r2SCAN+rVV10 run on NaTa2O5 (Cmmm) finished: spectral width of the transparent region above the lowest plasmon frequency = 2.09 eV, hyperbolic bandwidth = 0.96 eV, CIELAB chroma = 43, CIE L* = 59, a* = 10, CIELAB b* = 42
r2SCAN meta-GGA run on Na2Ni3S4 (Fddd) finished: formation energy from the elements = -0.7 eV per atom
r2SCAN meta-GGA run on ZnSi2O5 (Cccm) finished: net spin moment = 0.0 μ_B/atom
r2SCAN meta-GGA run on BaCuGa3 (I4mm) finished: net spin moment = 0.0 μ_B/atom
DFT (PBEsol) run on Ac2MgHfO6 (P21/c) finished: formation energy from the elements = -3.4 eV per atom
r2SCAN+rVV10 run on Lu4Nb3VO16 (P1) finished: ρ = 7.64 g/cc, energy relative to the most stable decomposition products = 5 meV/atom, crystal binding energy relative to isolated atoms = 7.15 eV per atom
DFT (PBE) run on LiMg2In (I4/mmm) finished: formation energy from the elements = -0.2 eV per atom
a calculation of effective masses (r2SCAN on HSE06's structure, without spin-orbit coupling) run on CsLuZnSe3 (Cmcm) finished: mh* along the lightest direction = 0.29 m₀, hole effective mass in the heaviest direction = 7.11 m₀, splitting between the top two valence bands at the VBM = 0.09 eV, smallest vertical gap to the next band up among states near the conduction band edge = 0.26 eV, smallest energy separation to the next band among states near the valence band maximum = 0.02 eV, r2SCAN mean effective mass m* of the heavier carrier type = 0.70 m₀
r2SCAN meta-GGA run on Pt5AgSi (P4/mmm) finished: phonon-limited resistivity along the most conductive direction at 300 K = 12.50 μΩ cm
r2SCAN with independent particles and HSE06's gap run on Hg3SnF6 (R-3) finished: ion-clamped dielectric constant within the independent-particle approximation (IPA) = 4.14, Abbe's number = 6.8, variation of the optical absorption onset with polarisation = 0.06 eV, photovoltaic efficiency limit for an absorber thickness of 500 nm = 1.7 %, abs. coeff. (589 nm) = 0.00 per μm
r2SCAN+rVV10 run on Hg2IBr3 (C2) finished: formation energy from the elements = -0.5 eV per atom
DFT (PBEsol) run on TiSiS (P4/nmm) finished: phonon-limited resistivity along the most conductive direction at 300 K = 19.02 μΩ cm, ratio of the resistivity along the least conductive direction to that along the most conductive = 5.43, ρph(77 K) from Ziman's resistivity formula = 1.60 μΩ cm, phonon-limited (1/ρ)(dρ/dT) at T = 300 K = 0.43 % per K, Drude scattering time τ at 300 K = 29.7 fs, ħω_p (PBEsol) = 2.51 eV